Computed values

LaNi2Rh [R-3m, #166] was studied in r2SCAN, where its theoretical band gap equals 0.00 eV.
CdGaON [Pca21, #29] was studied in r2SCAN, where its electron effective mass me* along the a direction equals 0.14 m_e, its me* along c equals 0.16 m_e and its electron effective mass along [010] equals 0.17 m_e.